Simulation summary

At the r2SCAN level, MnFe₂Co (space group Immm) (remark: doubtful: it includes the strain energy of another functional's geometry) shows a formation energy from the elements of 0.03 eV atom⁻¹.

According to PBEsol, ordered HgS₀.₆Se₀.₄ (space group I-4m2) has a formation energy from the elements of -0.20 eV atom⁻¹.

According to PBE, BeCdSi₂P₄ (space group I-4) has a formation energy from the elements of -0.26 eV atom⁻¹.

According to r2SCAN, ordered IrGe₀.₅Si₀.₅ (space group Pmn2₁) (remark: doubtful: it includes the strain energy of another functional's geometry) has a formation energy from the elements of -0.52 eV atom⁻¹.

At the PBEsol level, ordered Sn₀.₂₅Ge₀.₇₅S (space group Cmmm) shows a formation energy from the elements of -0.32 eV atom⁻¹.

According to PET-OMat-S (machine-learned potential), AlAg (space group C2/m) has a formation energy from the elements of -0.02 eV atom⁻¹.

At the PBEsol level, Pb₂HfSnO₆ (space group P4/mmm) shows a formation energy from the elements of -1.99 eV atom⁻¹.

According to SevenNet-0 (machine-learned potential), ordered GeS₀.₅Se₀.₅ (space group R-3m) has a formation energy from the elements of -0.17 eV atom⁻¹.

At the LDA level, ordered Cd₀.₂₅Hg₀.₇₅S₀.₆₂₅Se₀.₃₇₅ (space group P3m1) (remark: doubtful: it includes the strain energy of another functional's geometry) shows a formation energy from the elements of -0.34 eV atom⁻¹.

According to RPBE, Ti₆BiSb (space group P-6m2) has a formation energy from the elements of -0.17 eV atom⁻¹.

At the MACE-MPA-0 (machine-learned potential) level, Y2TlGaO6 (space group R3) shows a formation energy from the elements of -2.48 eV atom⁻¹.

At the PBEsol level, TaSiGe₂ (space group R3m) shows a formation energy from the elements of 0.63 eV atom⁻¹.

According to PBE+U, Ca₄Fe₆WO₁₆ (space group Fmm2) has a formation energy from the elements of -2.25 eV atom⁻¹.

At the WC level, Al₂Ir (space group P4/mmm) shows a formation energy from the elements of -0.64 eV atom⁻¹.

According to PET-OMat-S (machine-learned potential), TlGaBi₂ (space group P3m1) has a formation energy from the elements of 0.15 eV atom⁻¹.

At the PBEsol level, RuCoSi₂ (space group P4/mmm) shows a formation energy from the elements of -0.60 eV atom⁻¹.